Computed values

Calculations on the (100) facet of PdV (No. 129) (9.2 Å thick film) with r²SCAN (remark: doubtful: the cells may be in different spin or electronic states, so their differences needn't come from the stated change) yield a magnetization M of 0.4 Bohr magnetons per atom.

Calculations on Se substituting for Te (next to 4 Zn) in HgZn2S2Te (P3m1) (1 in 8) with LDA (remark: doubtful: it includes the strain energy of another functional's geometry) yield a substitutional energy of -0.7 eV.

With r²SCAN, we obtain for a neutral missing sulfur atom (site 2 of 5) in a sheet of ordered Sn<sub>0.8</sub>Ge<sub>0.2</sub>SSe (simulation box of 30 atoms) (remark: doubtful) a VBM depth below vacuum of 6.3 eV.

With r²SCAN, we obtain for nickel at the zinc position in chalcopyrite zinc germanium diphosphide (No. 122) (substituted fraction x = 1/8) (remark: doubtful: the moment doesn't fit the electron count, so bands are partly filled on this k-mesh) a total spin moment per cell of 1.333 Bohr magnetons and a maximum local spin moment of 0.697 Bohr magnetons.

With MS2, we obtain for IrZr<sub>3</sub> (No. 223) a DOS within ~0.4 eV of E<sub>F</sub> of 1.202 states/eV per atom.

Calculations on lithium at the tin position in D019 Ni<sub>3</sub>Sn (substituted fraction x = 1/6) with PET-OMat-S (machine-learned potential) yield a substitutional energy of 1.0 eV.

With OFR2, we obtain for BaPdIn (C2/m) (remark: doubtful: it includes the strain energy of another functional's geometry) a formation energy of -0.6 eV per atom.

With LDA, we obtain for a neutral missing sulfur atom in HgSSn (No. 2) (36-site supercell, all Δμ = 0 relative to the elemental phases) (remark: doubtful: it includes the strain energy of another functional's geometry) an E<sub>f</sub> of 2.0 eV.

Calculations on a (010)-oriented film of Cd<sub>2</sub>HgTe<sub>3</sub> (around 14 Å thick, {110} surface in the parent cubic setting) with HISS yield a theoretical energy gap of 1.9 eV.

Calculations on a (100)-oriented film of F<sub>2</sub>HTl (thickness ≈ 9 Å, indices referred to the ordered cell, Br substituted for the outermost F) with LDA yield a VBM depth below vacuum of 7.2 eV.

Calculations on arsenic at the nitrogen position in MoNTa (No. 129) (x_As = 12.5%) with rev-vdW-DF2 yield a DOS within ~0.4 eV of E<sub>F</sub> of 0.270 states/eV per atom.

Calculations on aluminum at the silicon position (site 1 of 6) in ordered Sn<sub>0.5</sub>Si<sub>3</sub>Ge<sub>1.5</sub>C<sub>2</sub> (No. 1) (substituted fraction x = 1/18) with HSE06 yield a DOS within ~0.4 eV of E<sub>F</sub> of 0.085 states/eV per atom.